Crystal & Space group & Method & Single-crystal elastic constant C11 [GPa] & Single-crystal elastic constant C12 [GPa] & Single-crystal elastic constant C13 [GPa] & Single-crystal elastic constant C22 [GPa] & Single-crystal elastic constant C23 [GPa] & Single-crystal elastic constant C33 [GPa] \\
\hline
SrCa4P8 & C2/m & r²SCAN & 112 & 26.4 & 30.0 & 109 & 24.7 & 107 \\